Formula	Space group	Theory	Result
Al2GaV6	P-1	r2SCAN	mean Bader basin volume V_Bader of V 13.0 Å3; mean Bader basin volume V_Bader of Ga 17.6 Å3; mean Bader basin volume V_Bader of Al 14.5 Å3
Pa2CoS6	P2_1/c	r2SCAN	mean Bader basin volume V_Bader of Co 9.7 Å3; mean Bader basin volume V_Bader of Pa 17.8 Å3; mean Bader basin volume V_Bader of S 21.8 Å3